First-principles data

We ran DFT (r2SCAN) on SrRh3C (Pm-3m) and found that its reflectance (450 nm) is 54 %, its reflectance (550 nm) is 61 %, its reflectance (633 nm) is 57 % and its reflectance (650 nm) is 57 %.
We ran DFT (r2SCAN) on HfZr2IrAu2Al3 (Amm2) and found that its reflectance (450 nm) is 47 %, its reflectance (550 nm) is 49 %, its reflectance (633 nm) is 49 % and its reflectance (650 nm) is 49 %.